DFT results

r2SCAN+rVV10 run on a-SiO2 with a surface OH coverage of 4.1 per nm², reaction O-[C3H9Si]* + Ni(dmap)2 → O-Ni(dmap)* + [C3H9Si]dmap (Ni(dmap)2 = bis(1-dimethylamino-2-propoxo)nickel) at a full inhibitor layer of (dimethylamino)trimethylsilane (bound by SiMe3(NMe2) + H* → SiC3H9* + C2H7N; 2.8 per nm²), A = 1.45 nm² per cell (remark: one patch of a glass that a learned potential made; the slab has a lower form) finished: Bader charge of the reacting Si atom at the transition state = 3.00 e, Bader charge of the reacting Ni atom at the transition state = 1.08 e